At the r²SCAN level, TaPtGe (No. 62) shows a density of 15.54 g/cm^3, an average nearest-neighbor distance of 2.519 Å, a lattice parameter a of 6.526 Å, a unit-cell edge length b of 3.850 Å, a unit-cell parameter c of 7.630 Å and a mean Ta-site bond distance (CN = 15) of 3.026 Å.
According to PBEsol, UPd₂Ga₃ (No. 191) (remark: not the ground state) has a density of 10.80 g/cm^3, an average nearest-neighbor distance of 2.677 Å, a lattice parameter a of 5.263 Å, a unit-cell parameter c of 4.231 Å and a mean Ga-site bond distance (CN = 8) of 2.618 Å.
According to HSE06, Ag15P4S16Cl3 (I-43d) (+1.5% biaxial strain in the (110) plane) has a density of 4.580 g/cm^3, an average nearest-neighbor distance of 2.303 Å, a minimum first-shell distance around Cl of 2.642 Å, a longest Cl bond length in the first coordination shell of 2.667 Å and a strain component in the direction normal to (110) of -1.886 %.
At the HSE06 level, Ca₂ScSbO₆ (No. 225) shows a density of 4.486 g/cm^3, an average nearest-neighbor distance of 2.132 Å, a lattice parameter a of 7.978 Å and a mean Sb-site bond distance (CN = 6) of 1.948 Å.